Calculated properties

Formula, Symmetry, Case, Functional, Result
NbO2 (niobium dioxide), #194, "free-standing 2D crystal, 1 ML", LDA, energy of cleavage 0.12 J m-2
(1 0 1)-oriented Zr4CuHg surface, #123, film thickness 6.2 Å, PBE, D(E) averaged from about 0.2 eV below to about 0.2 eV above EF 1.383 states/eV per atom